DFT results

Nb₂CSe₂ in R3̄m
functional: MGGAC
average DOS within approximately ±0.2 eV of the Fermi level: 0.209 states/eV per atom

Ni₃Cu₂Ga(1 0 0) in Cmmm, 3.7 Å thick
functional: DFT-r2SCAN
average DOS within approximately ±0.2 eV of the Fermi level: 0.794 states/eV per atom

YCo4Sn2Ge4 in I-42m, (001) surface, 12.5 Å film
functional: DFT (LDA)
remark: doubtful: the average over energy may be far from the value at the Fermi level itself, and can even change the other way
average DOS within approximately ±0.2 eV of the Fermi level: 0.628 states/eV per atom

YAu, (100) film, t ≈ 11 Å, outermost Au atoms replaced with Ag
functional: DFT-HSE06
average DOS within approximately ±0.2 eV of the Fermi level: 0.528 states/eV per atom